Computed values

protonolysis channel of the gas-phase RuF5 + HN(CH3)2 reaction leading to Ru(N(CH3)2)F4 + HF | ωB97X-D3(BJ) | r_Ru–N (new bond in product 1): 1.77 Å | Mayer bond order (MBO) of the newly formed Ru–N bond in the first product: 1.42 | Ru Hirshfeld charge (first product): 0.84 e | length of the new hydrogen–fluorine bond in the second reaction product: 0.93 Å | Mayer bond order (MBO) of the newly formed H–F bond in the second product: 0.97